First-principles data

ScAgGe in P31m; LDA; density of states within about 0.4 eV of the Fermi energy: 0.269 states/eV per atom